Computed values

Compound & Symmetry & Method & Elastic stiffness constant C11 [GPa] & Elastic stiffness constant C12 [GPa] & Elastic stiffness constant C13 [GPa] & Elastic stiffness constant C33 [GPa] & Elastic stiffness constant C44 [GPa] \\
\hline
Y3CuSiSe7 & P6_3, #173 & r2SCAN meta-GGA & 111 & 38.0 & 46.6 & 66.4 & 32.4 \\